hexagonal ordered ZrSb₀.₅P₀.₅ (10-10) (P6₃/mmc) by r2SCAN -> surface energy σ 1.2 J m-2
monoclinic Co₂RuBe₃ (111) (C2/m) by r2SCAN -> surface energy σ 2.4 J m-2
U4Co3Ni (P-4m2), (100) surface by r2SCAN -> surface energy σ 2.0 J m-2
orthorhombic Li₅BO₄ (021) (Pmmn) by r2SCAN -> surface energy σ 0.7 J m-2
orthorhombic Cs₂MgAu₄ (102) (Pnma) by r2SCAN -> surface energy σ 0.3 J m-2
orthorhombic CsMn₄AsTe₃ (110) (Amm2) by r2SCAN+rVV10 -> surface energy σ 0.6 J m-2
tetragonal chromium disilicide (001) (I4/mmm), no spin by PBEsol -> surface energy σ 2.8 J m-2
tetragonal Li₂Ba₂Mn₆P₄OSe₂ (107) (I4/mmm) by r2SCAN -> surface energy σ 0.7 J m-2
tetragonal vanadium pentoxide (001) (P4/n) by r2SCAN -> surface energy σ 0.1 J m-2
monoclinic Nb₁₅Al₃Sn₂ (11-1) (P2/m) by r2SCAN -> surface energy σ 2.2 J m-2
orthorhombic CuZnGaSe₂S (031) (C222) by r2SCAN -> surface energy σ 0.5 J m-2
ScPd2Pb (Fm-3m), (331) surface by r2SCAN -> surface energy σ 1.1 J m-2
W4Mo (I4/m), (231) surface by r2SCAN -> surface energy σ 3.8 J m-2
tetragonal TaCo₆Ni (111) (P4/mmm) by r2SCAN -> surface energy σ 2.7 J m-2
tetragonal Co₂Al₂Si (113) (P-4c2), no spin by r2SCAN -> surface energy σ 1.9 J m-2
tetragonal Tb₂CdGe₂ (201) (P4/mbm) by r2SCAN -> surface energy σ 1.1 J m-2
monoclinic In₂Cr₂O₇ (100) (Cc) by r2SCAN -> surface energy σ 0.9 J m-2
tetragonal ditungsten boride (211) (I4/mcm) by PBEsol -> surface energy σ 3.5 J m-2
spinel manganese ferrite (100) by r2SCAN+U -> surface energy σ 1.3 J m-2
MgZrN2 (I41/amd), (001) surface by r2SCAN -> surface energy σ 1.3 J m-2
tetragonal TaMn₂Fe₆ (001) (I4₁/amd) by r2SCAN -> surface energy σ 2.5 J m-2
monoclinic Na₅LiB₆O₁₂ (100) (C2) by r2SCAN -> surface energy σ 0.8 J m-2
triclinic CdBr₃Cl₂ (010) (P-1) by r2SCAN+rVV10 -> surface energy σ 0.2 J m-2
cubic Ag₃CuTeS (301) (I2₁3) by r2SCAN+rVV10 -> surface energy σ 0.6 J m-2